Calculated properties

crystal; symmetry; theory; result
V5B2Te; I4/mcm; r2SCAN; "density ρ 6.85 g/cc; cohesive energy E_c 5.24 eV atom⁻¹; total DOS at the Fermi energy 0.57 per eV per atom"
MgGaSe2Br; P3m1; G0W0 from r2SCAN, before the exciton; calculated E_g (G0W0, no excitonic correction) 2.66 eV